Calculated properties

r2SCAN with half a core hole run on amorphous In-Ga-Zn-O (In:Ga:Zn = 1:4:1), O atom (of those within 4 Å) whose 1s level changes most at an O vacancy (charge +2) (remark: such values missed their lab check; a learned potential made the glass; most sites include a lasting rearrangement of the glass) finished: spectral centre of mass of the O K-edge absorption (528 to 548 eV, 1 eV smearing, calibrated using the measured peak of ZnO, maximum among 34 sites) = 539.62 eV, 1σ of the O K-edge XANES centroid (N = 34 sites) = 0.35 eV, centre of gravity of the oxygen K-edge absorption spectrum in the range 528–548 eV (broadened by 1 eV, calibrated to the experimental ZnO peak), mean for the 4 sites with 2 Ga and 1 Zn nearest neighbours = 539.10 eV, O K-edge XAS centroid (528–548 eV, 1 eV broadening, calibrated to the measured ZnO peak, averaged over the 11 O sites bonded to 3 Ga) = 539.20 eV, centre of gravity of the oxygen K-edge absorption spectrum in the range 528–548 eV (broadened by 1 eV, calibrated to the experimental ZnO peak), mean for the 3 sites with 1 Ga and 2 Zn nearest neighbours = 539.01 eV, centre of gravity of the oxygen K-edge absorption spectrum in the range 528–548 eV (broadened by 1 eV, calibrated to the experimental ZnO peak), mean for the 3 sites with 2 In and 2 Ga nearest neighbours = 538.74 eV